{"formula": "C2GaMgV4(11-20) surface", "sg": "#187", "case": "7.3 Å thick film", "xc": "PET-OMAD-S (machine-learned potential)", "specific surface energy [J m-2]": 2.68}